First-principles data

Within r2SCAN+rVV10, the band of the bend of CH bonded to two C, Ir and Ru (mixed with the C-C stretch of CH bonded to two C and Ru; wag of CH2 bonded to C and Ir; the highest in wavenumber of 3 such; one mode per cell) at the reacting site after the step Ru(EtCp)2 → C14H17Ru* + H* (Ru(EtCp)2 dissociates at a C-H bond of an ethyl's CH3) on pristine Ir(111) (1.0 nm² cell) (remark: such values missed their lab check in r2SCAN+rVV10; the product may have lower forms) is found to have a ν̃_harm of 1165 cm^-1.

Within r2SCAN+rVV10//rev-vdW-DF2, the reaction Co(tmeda)Cl2* → Co(CH3N(CH3)CH2CHN(CH3)CH3)Cl2* + H* on Si-terminated CoSi2(111) precovered with 8.1 H per nm² (1.49 nm² cell, tmeda: tetramethylethylenediamine) (remark: the same calculation in rev-vdW-DF2 missed its lab check on clean surfaces' barriers; the layer has a lower arrangement that the search missed; the barrier may be too low, as DFT didn't follow the whole path) is found to have a saddle-point energy with respect to the gaseous reactant of -0.10 eV.

Within r²SCAN, a Ga atom (bonded to 5 O at 1.86 to 2.03 Å) in amorphous gallium zinc oxide with an atomic Ga:Zn ratio of 1:2 (defect-free, quenched sample 4) (remark: such values missed their lab check; a learned potential made the glass) is found to have a ⁷¹Ga quadrupole coupling C_Q (eQV_zz/h) of -13.0 MHz and an asymmetry parameter of the nuclear quadrupole interaction of 0.14.

a (110)-stacked superlattice of perovskite-structured SrTiO$_3$ and CaTiO$_3$ (2 and 2 cation planes in turn, stress-free, space group P-1, pseudocubic axes a ≤ b, single domain at 0 K and fixed strain) was studied in r2SCAN+rVV10 with PBEsol's Born charges and ε∞ (remark: this method missed its lab check; a very soft mode makes the permittivity uncertain normal to the layers; functionals disagree over twofold along one direction; omits the quantum motion that keeps real SrTiO3 non-polar), where its Tr(ε$_{static}$)/3 equals 491, its static permittivity ε$_⊥$ perpendicular to the layers equals 680, its static dielectric constant ε$_0$ in the a direction equals 530, its static relative permittivity along the b axis equals 730 and its c-axis static κ equals 215.

An O atom (bonded to 3 Ga and 1 Zn at 1.85 to 2.14 Å) in amorphous In-Ga-Zn oxide (In:Ga:Zn = 1:2:1) (defect-free, quenched sample 7) was studied in r²SCAN (remark: such values missed their lab check; a learned potential made the glass), where its ¹⁷O quadrupolar coupling constant C_Q equals -2.32 MHz and its asymmetry parameter of the nuclear quadrupole interaction equals 0.59.

Within r2SCAN+rVV10, the reaction O-H* + GeCl4 + NMe3 → O-GeCl3* + NMe3·HCl (first ligand exchange) on α-cristobalite SiO$_2$(101) with a single-silanol surface concentration of 4.9 × 10¹⁴ cm⁻² (1.63 nm² cell) (remark: not checked against measurements) is found to have a ΔE$_{coads}$, both molecules before reaction, negative if bound of -1.42 eV, a ΔE from infinitely separated reactants to infinitely separated products of -0.57 eV, an energy of the separated products relative to the separated reactants for the best site identified of -0.78 eV, a ΔE$_{rxn}$ from separated reactants to products still adsorbed on the surface of -1.84 eV and an E$_{des}$ of the gas-phase product of 1.27 eV.

Within rev-vdW-DF2, the SiH$_2$I$_2$* → SiHI$_2$* + H* step on Si-terminated t-MoSi$_2$(112) at a PF$_3$ precoverage of 4.0 nm⁻² (1.24 nm² cell) (remark: this method missed its lab check on clean surfaces' barriers; the layer has a lower arrangement that the search missed; the surface itself rearranges; the layer rearranges into a lower form than its reference; the search may have missed a lower arrangement of the layer; only an estimate, as no saddle converged) is found to have a saddle-point energy with respect to the gaseous reactant of 0.63 eV.

Within PBEsol, the band of the Hf-O stretch of OH bonded to two Hf (mixed with the bend of OH bonded to two Hf; the higher in wavenumber of 2 such; one mode per cell) at the reacting site before the step O-H* + O-Hf(OH)3* → (O)2Hf(OH)2* + H2O (earlier: HfCl4 binds at O-H and loses Cl as HCl, then H2O replaces the grafted group's Cl with OH, releasing HCl (three times)) on hydroxylated m-HfO$_2$($\bar{1}$11) with 2.3 terminal and 2.3 bridging OH groups per nm² (1.3 nm² cell) is found to have a d$_{avg}$ of the bonds involved in the stretching mode of 2.077 Å.